Simulation summary

Compound & Symmetry & System & Functional & Remark & Result & measured \\
\hline
Ta$_6$Sn$_3$C$_4$ & P-6m2 & - & r2SCAN & - & density 12.17 g/cm³; energy above competing phases 134 meV/atom; cohesive energy 7.18 eV/atom; states at Fermi level 0.30 per eV per atom & - \\
BaTeSe$_2$ & P-42$_1$m & - & HSE06 & - & calculated band gap 1.85 eV & - \\
SrLa2AlThN3 & #107 & - & r2SCAN & - & shear modulus 38 GPa; Young's modulus 92 GPa & - \\
RaRhAl$_4$(001) surface & Cmcm & another termination & r2SCAN & perhaps lowered by a distortion & surface energy 0.39 J/m² & - \\
Cs$_3$Al$_{12}$O$_5$N$_9$(001) surface & P-42m & - & r²SCAN+rVV10 & - & work function 1.78 eV & - \\
AgBi$_{12}$Ga$_{11}$O$_{48}$ & Cmmm & - & HSE06 & - & energy of formation -1.08 eV per atom & - \\
B-type Tb$_2$O$_3$ & - & - & r2SCAN & - & density 8.70 g/cm³; energy above competing phases 23 meV/atom & density = 8.561 g/cm³ (monoclinic) \\
NaBaTiTaO$_6$ & F-43m & - & HSE06 & - & volume 12.4 Å³ per atom & - \\
Hg$_{11}$MoTe$_4$S$_8$ & P1 & - & r²SCAN+rVV10 & - & net moment 0.00 μB per atom & - \\
Ag$_3$Al$_5$S$_9$ & Cc & - & r²SCAN+rVV10 & - & net moment 0.00 μB per atom & - \\
BaBeSiO$_2$F$_4$ & P2$_1$ & - & r2SCAN & - & density 3.67 g/cm³; energy above competing phases 41 meV/atom & - \\
Mg$_{17}$Cd$_{12}$(110) surface & I-43m & - & r2SCAN & - & work function 3.82 eV & - \\
YHfZrO$_5$Cl & P2$_1$/c & - & r²SCAN+rVV10 & - & bulk modulus 85 GPa & - \\
RhAuSn$_2$ & P-3m1 & - & r2SCAN & - & volume 20.6 Å³ per atom & - \\
PbTe2O7 & P212121 & - & r²SCAN+U & - & density 6.28 g/cm³; energy above competing phases 51 meV/atom & - \\
Rh$_4$Ge$_3$Bi & R3 & - & r²SCAN+rVV10 & - & bulk modulus 92 GPa & - \\